{"formula": "GaN", "sg": "P63mc", "case": "Cd on Ga's site at the threading edge (a-type) dislocation, Burgers vector 1/3⟨11-20⟩, line along [0001], glide plane (1-100), core structure: 8 ring, one defect per 10.4 Å of line", "xc": "r2SCAN meta-GGA", "shortest interatomic distance from Cd in the bulk crystal (charge state -1) [Å]": 2.18, "net charge on the cadmium atom from Löwdin population analysis, for the bulk defect with total charge -1 [e]": 1.54}